Simulation summary

Calculations on the reaction AlH(CH3)2Cl* → Al(CH3)2Cl* + H* on Al/Rh-terminated RhAl(110) with optB88-vdW//rev-vdW-DF2 (remark: this method puts whole depositions too far uphill; a bond is so stretched that an adsorbate may be little more than its pieces) yield a reaction energy (each species adsorbed separately) of -0.01 eV.

With rev-vdW-DF2, we obtain for H atom transfer from adsorbed SiH₂I to the Si-terminated NbSi₂(101̄2) surface, leaving SiHI* (remark: not checked against measurements; a bond is so stretched that an adsorbate may be little more than its pieces) a reaction energy (each species adsorbed separately) of -0.18 eV.

With RPBE//rev-vdW-DF2, we obtain for the step in which adsorbed CH₃C(CH)C(CH₂)CH₃ and adsorbed O react to give adsorbed CH₃C(C)C(CH₂)CH₃ and adsorbed OH on Ru(101̄5) (remark: not checked against measurements) a reaction energy (each species adsorbed separately) of -0.38 eV.

With optB88-vdW//rev-vdW-DF2, we obtain for the reaction Mo(CH2CHCH2)Cp(CO)2* → MoCp(CO)2* + CH2CHCH2* on Mo(321) (remark: this method puts whole depositions too far uphill) a reaction energy (each species adsorbed separately) of -1.26 eV.